- additional molybdenum atom in the amorphous Zn2SiO4 matrix, charge state +3, averaged over cells: DFT (r2SCAN) (remark: not checked against measurements; a learned potential made the glass; a saddle is unconfirmed) ΔE‡ for 10 Å migration from the lowest-energy site 4.10 eV
- additional yttrium atom in the amorphous Si3N4 matrix, charge state +1, averaged over cells: DFT (r2SCAN) (remark: not checked against measurements; a learned potential made the glass; the guest binds to a flaw of the glass in some cells; a lower path may be missing) ΔE‡ for 10 Å migration from the lowest-energy site 5.89 eV
- extra Cu atom in organosilicate glass (SiCOH) with one methyl group to each Si, charge state +1, averaged over cells: PBEsol on r2SCAN geometries (remark: not checked against measurements; the glass is a bond-switching model; a saddle is unconfirmed) ΔE‡ for 10 Å migration from the lowest-energy site 0.93 eV
- additional copper atom in the amorphous WO3 matrix, charge state +2, averaged over cells: PBEsol on r2SCAN geometries (remark: not checked against measurements; a learned potential made the glass; a lower path may be missing) ΔE‡ for 10 Å migration from the lowest-energy site 1.75 eV
- an extra Zn atom in organosilicate glass (SiCOH) with CH2 as a quarter of its bridges, charge 0, mean over cells: DD-PBE0 on r2SCAN geometries (remark: not checked against measurements; the glass is a bond-switching model) ΔE‡ for 10 Å migration from the lowest-energy site 3.14 eV
- additional lithium atom in the amorphous Al2SiO5 matrix, charge state +1, averaged over cells: DD-PBE0 on r2SCAN geometries (remark: not checked against measurements; a learned potential made the glass) ΔE‡ for 10 Å migration from the lowest-energy site 1.45 eV
- an extra Cu atom in amorphous MgSiO3, charge +1, mean over cells: DFT (r2SCAN) (remark: not checked against measurements; a learned potential made the glass) ΔE‡ for 10 Å migration from the lowest-energy site 1.87 eV
- additional molybdenum atom in the amorphous Nb2O5 matrix, charge state 0, averaged over cells: DD-PBE0 on r2SCAN geometries (remark: not checked against measurements; a learned potential made the glass) ΔE‡ for 10 Å migration from the lowest-energy site 2.69 eV
- single Mo impurity atom in fluorosilicate glass (FSG) (SiOF) with 7% F, charge state +1, averaged over cells: DD-PBE0 on r2SCAN geometries (remark: not checked against measurements; the glass is a bond-switching model) ΔE‡ for 10 Å migration from the lowest-energy site 0.59 eV
- an extra K atom in hydrogenated amorphous carbon (a-C:H) with 36% H, charge +1, mean over cells: r2SCAN+rVV10 on r2SCAN geometries (remark: not checked against measurements; the glass is a bond-switching model; a lower path may be missing) ΔE‡ for 10 Å migration from the lowest-energy site 1.46 eV
- additional ruthenium atom in the amorphous Y2Si2O7 matrix, charge state 0, averaged over cells: r2SCAN+rVV10 on r2SCAN geometries (remark: not checked against measurements; a learned potential made the glass; a saddle is unconfirmed) ΔE‡ for 10 Å migration from the lowest-energy site 2.68 eV
- amorphous silicon oxycarbide with 9% C and without H, containing one interstitial K atom, charge state +1, averaged over cells: DD-PBE0 on r2SCAN geometries (remark: not checked against measurements; the glass is a bond-switching model; a lower path may be missing) ΔE‡ for 10 Å migration from the lowest-energy site 0.43 eV
- additional ruthenium atom in the amorphous LaAlO3 matrix, charge state +2, averaged over cells: PBEsol on r2SCAN geometries (remark: not checked against measurements; a learned potential made the glass; a lower path may be missing) ΔE‡ for 10 Å migration from the lowest-energy site 3.00 eV
- extra Mo atom in organosilicate glass (SiCOH) with one methyl group to each Si, charge state 0, averaged over cells: HSE06 on r2SCAN geometries (remark: not checked against measurements; the glass is a bond-switching model; charge or spin leaves the guest in some cells; an electronic state is unsure; a lower path may be missing) ΔE‡ for 10 Å migration from the lowest-energy site 2.92 eV
- an extra Mg atom in amorphous Al2SiO5, charge +2, mean over cells: r2SCAN+rVV10 on r2SCAN geometries (remark: not checked against measurements; a learned potential made the glass; a lower path may be missing) ΔE‡ for 10 Å migration from the lowest-energy site 2.07 eV
- single Na interstitial in amorphous SiOₓ, x = 1.5, charge state +1, averaged over cells: r2SCAN+rVV10 on r2SCAN geometries (remark: not checked against measurements; the glass is a bond-switching model) ΔE‡ for 10 Å migration from the lowest-energy site 0.43 eV
- additional lithium atom in the amorphous Si2N2O matrix, charge state 0, averaged over cells: DD-PBE0 on r2SCAN geometries (remark: not checked against measurements; a learned potential made the glass; charge or spin leaves the guest in some cells; the guest binds to a flaw of the glass in some cells) ΔE‡ for 10 Å migration from the lowest-energy site 1.51 eV
- an extra Al atom in organosilicate glass (SiCOH) with CH2 as a quarter of its bridges, charge +1, mean over cells: HSE06 on r2SCAN geometries (remark: not checked against measurements; the glass is a bond-switching model; an electronic state is unsure) ΔE‡ for 10 Å migration from the lowest-energy site 3.44 eV
- extra Zn atom in PSG with P:Si = 1:8, charge state 0, averaged over cells: DD-PBE0 on r2SCAN geometries (remark: not checked against measurements; the glass is a bond-switching model; charge or spin leaves the guest in some cells; an electronic state is unsure) ΔE‡ for 10 Å migration from the lowest-energy site 2.34 eV
- extra Ca atom in ordinary-density amorphous SiO2 built by bond switching, charge state +2, averaged over cells: DD-PBE0 on r2SCAN geometries (remark: not checked against measurements; the glass is a bond-switching model) ΔE‡ for 10 Å migration from the lowest-energy site 1.10 eV
- an extra Co atom in amorphous Al2O3, charge +2, mean over cells: DD-PBE0 on r2SCAN geometries (remark: not checked against measurements; a learned potential made the glass) ΔE‡ for 10 Å migration from the lowest-energy site 2.93 eV
- additional sodium atom in the amorphous In2O3 matrix, charge state +1, averaged over cells: DD-PBE0 on r2SCAN geometries (remark: not checked against measurements; a learned potential made the glass) ΔE‡ for 10 Å migration from the lowest-energy site 2.12 eV
- additional yttrium atom in the amorphous Si4O5N2 matrix, charge state 0, averaged over cells: r2SCAN+rVV10 on r2SCAN geometries (remark: not checked against measurements; a learned potential made the glass; charge or spin leaves the guest in some cells; a lower path may be missing) ΔE‡ for 10 Å migration from the lowest-energy site 3.43 eV
- extra K atom in PSG with P:Si = 1:8, charge state +1, averaged over cells: DD-PBE0 on r2SCAN geometries (remark: not checked against measurements; the glass is a bond-switching model) ΔE‡ for 10 Å migration from the lowest-energy site 1.11 eV
- additional sodium atom in the amorphous GeO2 matrix, charge state +1, averaged over cells: HSE06 on r2SCAN geometries (remark: not checked against measurements; a learned potential made the glass) ΔE‡ for 10 Å migration from the lowest-energy site 0.43 eV
- additional copper atom in the amorphous La2Hf2O7 matrix, charge state +1, averaged over cells: PBEsol on r2SCAN geometries (remark: not checked against measurements; a learned potential made the glass) ΔE‡ for 10 Å migration from the lowest-energy site 1.59 eV
- an extra Cu atom in amorphous Nb2O5, charge +1, mean over cells: r2SCAN+rVV10 on r2SCAN geometries (remark: not checked against measurements; a learned potential made the glass) ΔE‡ for 10 Å migration from the lowest-energy site 0.78 eV
- one Zn interstitial in porous carbon-doped oxide (SiCOH) with a methyl-to-Si ratio of 2/3, charge state 0, averaged over cells: PBEsol on r2SCAN geometries (remark: not checked against measurements; the glass is a bond-switching model) ΔE‡ for 10 Å migration from the lowest-energy site 0.04 eV
- additional ruthenium atom in the amorphous La2O3 matrix, charge state +2, averaged over cells: DD-PBE0 on r2SCAN geometries (remark: not checked against measurements; a learned potential made the glass; a lower path may be missing; a saddle is unconfirmed; may be too low, as a lower state was found) ΔE‡ for 10 Å migration from the lowest-energy site 5.55 eV
- additional zinc atom in the amorphous Si4O5N2 matrix, charge state 0, averaged over cells: PBEsol on r2SCAN geometries (remark: not checked against measurements; a learned potential made the glass) ΔE‡ for 10 Å migration from the lowest-energy site 1.82 eV
- an extra Cu atom in silicon-rich hydrogenated amorphous silicon nitride (SiN:H) with 13% H, charge 0, mean over cells: HSE06 on r2SCAN geometries (remark: not checked against measurements; the glass is a bond-switching model; the guest binds to a flaw of the glass in some cells) ΔE‡ for 10 Å migration from the lowest-energy site 1.22 eV
- an extra Mg atom in amorphous Si2N2O, charge 0, mean over cells: DD-PBE0 on r2SCAN geometries (remark: not checked against measurements; a learned potential made the glass; a lower path may be missing; the guest binds to a flaw of the glass in some cells) ΔE‡ for 10 Å migration from the lowest-energy site 3.31 eV